DD-PBE0 on HSE06 geometries gives Li on Ga's site next to Si on Ga's site in wurtzite GaN [P63mc] (charge 0, spin 1/2, about Cs symmetry, nucleus: N with 4 Ga at 1.95 to 1.96 Å, 2.99 Å from the atom with the most spin, mean of 2 alike) a ¹⁴N Fermi contact hyperfine constant of 3.75 MHz, a ¹⁴N anisotropic hyperfine constant b (A∥ = a + 2b) of 2.63 MHz, a ¹⁴N quadrupole coupling constant e²qQ/h of 0.23 MHz and a N↑ − N↓ in the atom's Voronoi cell of 0.046 electrons.
DD-PBE0 on HSE06 geometries gives a defect pair of zirconium on the aluminum site and gallium on the aluminum site in aluminum nitride (AlN) (charge 0, spin 1/2, about Cs symmetry, nucleus: N with 3 Al at 1.85 to 1.87 Å and 1 Zr at 2.14 Å, 2.14 Å from the atom with the most spin) a ¹⁴N Fermi contact hyperfine constant of -0.28 MHz, a ¹⁴N anisotropic hyperfine constant b (A∥ = a + 2b) of 1.97 MHz and a N↑ − N↓ in the atom's Voronoi cell of 0.052 electrons.